Computed values

- isolated SnO2(100) slab of 2 cation planes built from the α-PbO2-like Pbcn phase, indexed on a 4.7 × 5.7 × 5.2 Å cell, bare: r2SCAN+rVV10 (remark: not checked against measurements) mean cation Bader charge in cation layer 1 (counted from the surface, mean of both faces) 2.44 e
- (100) slab in vacuum with 8 cation layers cleaved from bulk rock-salt GaN (space group Fm-3m), 2×2 cell, with 2 HF taken up on each face per 36 Å² cell: r2SCAN+rVV10 (remark: not checked against measurements; the film left that phase as it relaxed, and what it became depends on the search) mean cation Bader charge in cation layer 1 (counted from the surface, mean of both faces) 1.69 e, mean cation Bader charge in cation layer 2 (counted from the surface, mean of both faces) 1.62 e, mean cation Bader charge in cation layer 3 (counted from the surface, mean of both faces) 1.62 e, mean cation Bader charge in cation layer 4 (counted from the surface, mean of both faces) 1.62 e
- a free-standing (111) film of 6 cation layers cut from cubic (fluorite, Fm-3m) CeO2, 1×2 cell, bare: r2SCAN+rVV10 (remark: not checked against measurements) mean cation Bader charge in cation layer 1 (counted from the surface, mean of both faces) 2.37 e, mean cation Bader charge in cation layer 2 (counted from the surface, mean of both faces) 2.39 e, mean cation Bader charge in cation layer 3 (counted from the surface, mean of both faces) 2.39 e
- free-standing (112) slab of tetragonal (P42/nmc) Hf0.5Zr0.5O2 with 7 cation layers, indexed on a 3.6 × 3.6 × 5.2 Å cell, Hf and Zr in alternate planes, bare: r2SCAN+rVV10 (remark: not checked against measurements; it may have no barrier to the lower form; only metastable) mean cation Bader charge in cation layer 1 (counted from the face with the higher vacuum level) 2.59 e, mean cation Bader charge in cation layer 2 (counted from the face with the higher vacuum level) 2.64 e, mean cation Bader charge in cation layer 3 (counted from the face with the higher vacuum level) 2.67 e, mean cation Bader charge in cation layer 4 (counted from the face with the higher vacuum level) 2.67 e, mean cation Bader charge in cation layer 5 (counted from the face with the higher vacuum level) 2.67 e, mean cation Bader charge in cation layer 6 (counted from the face with the higher vacuum level) 2.64 e